Ba2TiPoO6 [R3] by HSE -> volume 14.9 Å³/atom